| Crystal | Space group | Method | Remark | Result |
|---|---|---|---|---|
| K3P | P63/mmc | DFT (r2SCAN) | with a line 81% as strong at 145 cm⁻¹ | position of the strongest infrared absorption line 167 cm⁻¹ |
| elpasolite Cs2KFeF6 | - | PBE+U | - | position of the strongest infrared absorption line 407 cm⁻¹; band strength A of the most intense infrared absorption 1275 km/mol per formula unit; summed intensity of all IR-active modes per unit volume 10.71 km/mol per Å³; frequency of the highest optical mode at q = 0 neglecting LO–TO splitting 476 cm⁻¹ |
| Cs2Sn2Se2S3 | R3 | r2SCAN+rVV10 | - | position of the strongest infrared absorption line 342 cm⁻¹; band strength A of the most intense infrared absorption 501 km/mol per formula unit; summed intensity of all IR-active modes per unit volume 4.61 km/mol per Å³; relative contribution of the strongest band to the total infrared intensity 34 %; frequency of the highest optical mode at q = 0 neglecting LO–TO splitting 351 cm⁻¹ |
| MgBe2N2 | P-3m1 | DFT (r2SCAN) | - | position of the strongest infrared absorption line 670 cm⁻¹; band strength A of the most intense infrared absorption 2845 km/mol per formula unit; summed intensity of all IR-active modes per unit volume 129.12 km/mol per Å³; relative contribution of the strongest band to the total infrared intensity 58 %; frequency of the highest optical mode at q = 0 neglecting LO–TO splitting 812 cm⁻¹ |
| Ba(OH)2·H2O | Pm | r2SCAN+rVV10 | - | position of the strongest infrared absorption line 2710 cm⁻¹; band strength A of the most intense infrared absorption 3240 km/mol per formula unit; summed intensity of all IR-active modes per unit volume 95.55 km/mol per Å³; relative contribution of the strongest band to the total infrared intensity 41 %; frequency of the highest optical mode at q = 0 neglecting LO–TO splitting 3693 cm⁻¹ |
| Cs2P4S11 | C2 | r2SCAN+rVV10 | - | position of the strongest infrared absorption line 693 cm⁻¹; band strength A of the most intense infrared absorption 925 km/mol per formula unit; summed intensity of all IR-active modes per unit volume 11.65 km/mol per Å³; relative contribution of the strongest band to the total infrared intensity 18 %; frequency of the highest optical mode at q = 0 neglecting LO–TO splitting 709 cm⁻¹ |
| BiCdO2I | Amm2 | r2SCAN+rVV10 | - | position of the strongest infrared absorption line 298 cm⁻¹; band strength A of the most intense infrared absorption 1546 km/mol per formula unit; summed intensity of all IR-active modes per unit volume 34.43 km/mol per Å³; relative contribution of the strongest band to the total infrared intensity 42 %; frequency of the highest optical mode at q = 0 neglecting LO–TO splitting 461 cm⁻¹ |
| NaCo2O4H | P-3m1 | DFT (r2SCAN) | - | position of the strongest infrared absorption line 1344 cm⁻¹; band strength A of the most intense infrared absorption 5910 km/mol per formula unit; summed intensity of all IR-active modes per unit volume 135.89 km/mol per Å³; frequency of the highest optical mode at q = 0 neglecting LO–TO splitting 1349 cm⁻¹ |
| RbAuS3 | C2/c | r2SCAN+rVV10 | - | position of the strongest infrared absorption line 409 cm⁻¹; band strength A of the most intense infrared absorption 66 km/mol per formula unit; summed intensity of all IR-active modes per unit volume 1.61 km/mol per Å³; relative contribution of the strongest band to the total infrared intensity 31 %; frequency of the highest optical mode at q = 0 neglecting LO–TO splitting 426 cm⁻¹ |
| (AsClF2)(AsCl2F) | P1 | r2SCAN+rVV10 | - | position of the strongest infrared absorption line 615 cm⁻¹; band strength A of the most intense infrared absorption 442 km/mol per formula unit; summed intensity of all IR-active modes per unit volume 7.30 km/mol per Å³; relative contribution of the strongest band to the total infrared intensity 32 %; frequency of the highest optical mode at q = 0 neglecting LO–TO splitting 661 cm⁻¹ |
| BiAlO3 | Cm | r2SCAN+rVV10 | - | position of the strongest infrared absorption line 476 cm⁻¹; band strength A of the most intense infrared absorption 855 km/mol per formula unit; summed intensity of all IR-active modes per unit volume 85.42 km/mol per Å³; relative contribution of the strongest band to the total infrared intensity 17 %; frequency of the highest optical mode at q = 0 neglecting LO–TO splitting 689 cm⁻¹ |
| BiO2 | C2/c | r2SCAN+D4 | - | position of the strongest infrared absorption line 329 cm⁻¹; band strength A of the most intense infrared absorption 669 km/mol per formula unit; summed intensity of all IR-active modes per unit volume 69.63 km/mol per Å³; frequency of the highest optical mode at q = 0 neglecting LO–TO splitting 661 cm⁻¹ |